According to DFT (LDA), a neutral Ir-on-Sb antisite in IrBiSb [P-1] (36-atom cell, from the pure elements) (remark: doubtful: it includes the strain energy of another functional's geometry) has a formation energy E_f of 3.8 eV.
At the DFT (LDA) level, a neutral indium vacancy (V_In) in Sc₂InN₃ [P4/mmm] (48-atom cell, μi = μi(pure element)) (remark: doubtful: it includes the strain energy of another functional's geometry) shows a formation energy E_f of 4.6 eV.
At the r2SCAN-L level, a neutral tantalum vacancy (V_Ta) (next to 8 Ta) in Ta₁₀Nb₃ [P1̄] (26-atom simulation cell, Ta-rich chemical potentials) (remark: doubtful: it includes the strain energy of another functional's geometry) shows a formation energy E_f of 2.8 eV.
According to AM05, a neutral fluorine vacancy (V_F) in AgNiSO₄F [P1̄] (32-atom cell, μi = μi(pure element)) (remark: doubtful: it includes the strain energy of another functional's geometry) has a formation energy E_f of 3.8 eV.
According to SOGGA, a neutral Al vacancy (site 2 of 5) in GaAl5N5P [Cm] (36-atom cell, from the pure elements) (remark: doubtful: it includes the strain energy of another functional's geometry) has a formation energy E_f of 2.2 eV.
According to hybrid DFT (HSE06), a neutral Mg vacancy in Ra2MgSb2 [Ibam] (30-atom cell, from the pure elements) (remark: doubtful: it includes the strain energy of another functional's geometry) has a formation energy E_f of 2.6 eV.
According to DFT (PBEsol), a neutral titanium vacancy (V_Ti) (site 1 of 3) in NbTi₃O₈ [Cm] (36-atom cell, μi = μi(pure element)) has a formation energy E_f of 6.7 eV.
At the hybrid DFT (HSE06) level, a neutral carbon vacancy (V_C) (next to 2 Hf, 3 Nb and 1 W) in HfNb₄WC₄ [P1̄] (30-atom cell, μi = μi(pure element)) (remark: doubtful: it includes the strain energy of another functional's geometry) shows a formation energy E_f of 1.7 eV.
At the hybrid DFT (HSE06) level, a neutral ruthenium vacancy (V_Ru) (site 2 of 2) in Ru₃CoRh₂Al₆ [Cmmm] (36-atom cell, μi = μi(pure element)) (remark: doubtful: it includes the strain energy of another functional's geometry) shows a formation energy E_f of 2.4 eV.
According to hybrid DFT (HSE06), a neutral lanthanum-on-rhodium antisite (La_Rh) in La₄Rh [I4₁/amd] (30-atom simulation cell, Rh-rich chemical potentials) (remark: doubtful: it includes the strain energy of another functional's geometry) has a formation energy E_f of 4.3 eV.
According to DFT (r2SCAN), a neutral platinum vacancy (V_Pt) (12-fold site) in Sc₂Pt₃CuSi₄ [P4̄m2] (40-atom cell, μi = μi(pure element)) has a formation energy E_f of 2.7 eV.
At the SOGGA11 level, a neutral selenium-on-mercury antisite (Se_Hg) (site 2 of 3) in Cd₃Hg₃SeTe₅ [Pmm2] (24-atom cell, μi = μi(pure element)) (remark: doubtful: it includes the strain energy of another functional's geometry) shows a formation energy E_f of 2.1 eV.